DFT results

We ran DFT-PBEsol on a single Ru atom adsorbed at the B step edge (triangular microfacet) of Pt(111) and found that its minimum Pt distance at the step's foot is 2.53 Å, its AIM atomic charge at the step's foot is 0.45 e and its magnitude of the Hirshfeld spin moment at the step's foot is 2.06 μ_B.